DFT results

At the PET-OMAD-S (machine-learned potential) level, RbKAuBi (space group P21/m) shows an isotropic shear modulus μ (Hill approximation) of 6.89 GPa, a VRH-averaged elastic modulus E of 17.92 GPa, a ν$_{H}$ of 0.301, a polycrystalline P-wave velocity of 1.991 km s⁻¹, a transverse acoustic velocity v$_{T}$ in polycrystalline form of 1.062 km s⁻¹ and a Debye characteristic temperature from elastic data of 106.9 K. According to r²SCAN, rhombohedral Co-Ni-Ag compound CoNi$_{2}$Ag (space group #166) has a ΔH$_{f}$ of 0.2 eV/atom. According to MS0, trigonal Sr$_{3}$SeTe$_{2}$ (space group #164) has a ΔH$_{f}$ of -2.0 eV/atom. At the HSE level, tetragonal Cd$_{2}$AsI (space group #122) shows a V/N of 34 Å3/atom. At the r²SCAN level, cubic iridium silicide (IrSi$_{2}$) (space group #225) shows a room-temperature resistivity of 17 μΩ·cm. At the DFT-LDA level, Ca4SiGe (space group R-3m) shows a ΔH$_{f}$ of -0.6 eV/atom. At the r²SCAN level, orthorhombic V-Al compound VAl (space group #63) shows a near-Fermi-level density of states (DOS, window half-width ≈ 0.2 eV) of 0.571 states/eV per atom, a mean Fermi speed of 3.078 10⁵ m/s, a directionally averaged bare plasma frequency of 3.515 eV and a direction-averaged ρλ of 15.99 10⁻¹⁶ Ω m². At the DFT-LDA level, Sr4RuN4 (space group C2/c) shows a near-Fermi-level density of states (DOS, window half-width ≈ 0.4 eV) of 0.485 states/eV per atom. At the r²SCAN level, tetragonal Na$_{2}$TlPO$_{4}$ (space group #121) (remark: without LO-TO splitting) shows a highest-frequency Γ mode without LO–TO splitting of 979 1/cm. At the PET-OMat-S (machine-learned potential) level, BaRhIrSn2 (space group I-4m2) shows a ΔH$_{f}$ of -0.5 eV/atom. At the r2SCAN0 level, monoclinic AgGaSe$_{2}$O$_{8}$ (space group #12) (on the lattice of AgInSe2O8) shows a calculated bandgap energy of 4.1 eV. At the PET-OMAD-S (machine-learned potential) level, triclinic La$_{3}$LuS$_{4}$TeSe (space group #1) shows a ΔH$_{f}$ of -1.8 eV/atom.